N-decorated O vacancy near the interface of amorphous Al$_2$O$_3$ on amorphous InGaZnO$_4$, at a depth of 1.6 Å in amorphous InGaZnO$_4$ from interface 2 by r2SCAN meta-GGA (remark: one site in one model; the glass itself may hold the carrier; includes a wider rearrangement of the stack; an unsure charge correction; the same calculation in HSE06 missed its lab check) => transition level above valence band of amorphous InGaZnO4 (+5/+4) 1.10 eV, transition level above valence band of amorphous InGaZnO4 (+4/-1) 1.19 eV
interstitial O near the amorphous-SiO$_2$-on-amorphous-InGaZnO$_4$ interface (model 2), depth of 1.9 Å in amorphous SiO$_2$ from interface 2, 1 O neighbor(s) in charge state +1, 1 In and 1 Si neighbor(s) in charge state -2 by HSE06 hybrid DFT (remark: one site in one model; a metastable level; includes a wider rearrangement of the stack; the defect moves or rebonds away from this site; not converged with the cell's size; this method missed its lab check) => transition level above valence band of amorphous InGaZnO4 (0/-1) 2.07 eV, transition level below conduction band of amorphous InGaZnO4 (0/-1) 0.56 eV, transition level above valence band of amorphous SiO2 (0/-1) 2.90 eV, transition level below conduction band of amorphous SiO2 (0/-1) 4.57 eV, transition level above valence band of amorphous InGaZnO4 (-1/-2) 1.12 eV, transition level below conduction band of amorphous InGaZnO4 (-1/-2) 1.50 eV
Cl-decorated O vacancy near the interface of amorphous HfO$_2$ on amorphous InGaZnO$_4$, at a depth of 5.7 Å in amorphous HfO$_2$ from interface 1 by HSE06 hybrid DFT (remark: one site in one model; the passivant doesn't stay bonded at the defect; includes a wider rearrangement of the stack; its depth differs with its charge; this method missed its lab check) => transition level above valence band of amorphous InGaZnO4 (+3/+1) 1.62 eV